Simulation summary

Within DFT (r2SCAN), Mn₅FeAl₃ (space group #42) (remark: doubtful: a missing or small moment may come from starting with too little spin, or none) is found to have a B_0 of 225 GPa.